Simulation summary

Calculations on monoclinic ordered CdS0.25Se0.75 (Pm, No. 6) with r2SCAN-L yield a heat of formation of -0.72 eV per atom.
With PBEsol, we obtain for monoclinic ordered Ta0.5Nb0.5 (P21/m, No. 11) a heat of formation of 0.00 eV per atom.
Calculations on rhombohedral Sr3Bi2Se6 (R-3m, No. 166) with MACE-MPA-0+D3(BJ) (machine-learned potential) yield a heat of formation of -1.36 eV per atom.
With HSE06, we obtain for orthorhombic ordered Mg0.25Zn0.75O (Pmm2, No. 25) (remark: doubtful: it includes the strain energy of another functional's geometry) a heat of formation of -1.82 eV per atom.
Calculations on trigonal TiAs2O6ClF (P3, No. 143) with r2SCAN+D3(BJ) yield a heat of formation of -1.90 eV per atom.
Calculations on cubic ZrCu5 (F-43m, No. 216) with r2SCAN+SOC (remark: doubtful: it includes the strain energy of another functional's geometry) yield a heat of formation of -0.13 eV per atom.
With PET-OMAD-S (machine-learned potential), we obtain for cubic Ba2NaIn (Fm-3m, No. 225) a heat of formation of -0.22 eV per atom.
With r2SCAN, we obtain for rhombohedral ordered Ge0.1Si0.9 (R3m, No. 160) a heat of formation of 0.00 eV per atom.
With HSE06, we obtain for rhombohedral ordered Mg0.5Zn0.5S (R-3m, No. 166) a heat of formation of -0.99 eV per atom.
Calculations on Y2W2O9 (P-1) with r2SCAN (remark: doubtful: it includes the strain energy of another functional's geometry) yield a heat of formation of -3.00 eV per atom.
With TPSS, we obtain for rhombohedral AuIrSe2 (R-3m, No. 166) (remark: doubtful: it includes the strain energy of another functional's geometry) a heat of formation of -0.09 eV per atom.
Calculations on Li2Hg2TeSe (C2/m) with optPBE-vdW yield a heat of formation of -0.58 eV per atom.
With r2SCAN, we obtain for orthorhombic ZnCd2STe2 (C222, No. 21) a heat of formation of -0.52 eV per atom.
Calculations on rhombohedral ordered Cd0.75Zn0.25S0.75Se0.25 (R3m, No. 160) with PET-OMat-S (machine-learned potential) yield a heat of formation of -0.66 eV per atom.
Calculations on tetragonal ordered Ba0.5Sr0.5MgSi0.75Ge0.25 (I4mm, No. 107) with optB86b-vdW (remark: doubtful: it includes the strain energy of another functional's geometry) yield a heat of formation of -0.49 eV per atom.
With PBEsol, we obtain for trigonal Ga5AlP6 (P3m1, No. 156) a heat of formation of -0.44 eV per atom.
Calculations on cubic NiGaSn (F-43m, No. 216) with RPA@r2SCAN yield a heat of formation of -0.28 eV per atom.
With r2SCAN+D3(BJ), we obtain for tetragonal BeZnSnSiAs4 (I-4, No. 82) (remark: doubtful: it includes the strain energy of another functional's geometry) a heat of formation of -0.24 eV per atom.
Calculations on rhombohedral Cs3InCl6 (R-3, No. 148) with PET-OMAD-S (machine-learned potential) yield a heat of formation of -1.73 eV per atom.
Calculations on monoclinic Mo3RuCN3 (Pm, No. 6) with r2SCAN+SOC (remark: doubtful: it includes the strain energy of another functional's geometry) yield a heat of formation of -0.19 eV per atom.
Calculations on tetragonal BiSeO (I4/mmm, No. 139) with PBEsol+D3 yield a heat of formation of -0.89 eV per atom.
Calculations on hexagonal HfMoP (P-62m, No. 189) with HSE06 yield a heat of formation of -1.08 eV per atom.
With r2SCAN, we obtain for monoclinic strontium molybdate (C2/c, No. 15) a heat of formation of -2.70 eV per atom. Experiment gives SrMoO4 (I41/a) a formation enthalpy of -370 kcal/mol (298 K).
Calculations on monoclinic W4Nb3Mo (Cm, No. 8) with HSE06 yield a heat of formation of -0.07 eV per atom.
With r2SCAN, we obtain for YSc2In3Se6 (C2/m) a heat of formation of -1.41 eV per atom.
Calculations on tetragonal Hf2TiCN2 (I4/mmm, No. 139) with LDA (remark: doubtful: it includes the strain energy of another functional's geometry) yield a heat of formation of -1.80 eV per atom.
Calculations on tetragonal NiPdO2 (I4122, No. 98) with LDA (remark: doubtful: it includes the strain energy of another functional's geometry) yield a heat of formation of -0.86 eV per atom.
With r2SCAN+rVV10, we obtain for Fe2P (I4/mcm) a heat of formation of -0.12 eV per atom. When Fe2P (P-62m) is measured, the formation enthalpy is -163 kJ/mol, or -0.563 eV/atom (298 K).
With r2SCAN+rVV10, we obtain for trigonal HfZrTiSe6 (P3m1, No. 156) (remark: doubtful: it includes the strain energy of another functional's geometry) a heat of formation of -1.46 eV per atom.
With MACE-MPA-0 (machine-learned potential), we obtain for monoclinic Ac4N2Se3 (C2/m, No. 12) (remark: doubtful: it relaxed to a cell whose proportions differ from the given one's by over 8%) a heat of formation of -1.77 eV per atom.
With PBEsol+D3(BJ), we obtain for rhombohedral Zn7S6Se (R3m, No. 160) (remark: doubtful: it includes the strain energy of another functional's geometry) a heat of formation of -0.86 eV per atom.
Calculations on cubic KSrHgAs (F-43m, No. 216) with WC yield a heat of formation of -0.60 eV per atom.